First-principles data

| Formula | Space group | Case | Theory | Result |
|---|---|---|---|---|
| ZrSnPtS6 | P3m1 | +0.75% shear strain between [1-100] and [0001] | GLLB-SC | calculated smallest direct gap 2.026 eV |
| Cs5AuO2Se | P4/mmm | - | HSE06 hybrid DFT | density 4.750 g/cm³; mean distance to the nearest neighbour 2.738 Å; lattice constant a 5.914 Å; lattice constant c 9.720 Å; mean distance from the Se site to its 12 nearest neighbours 3.978 Å |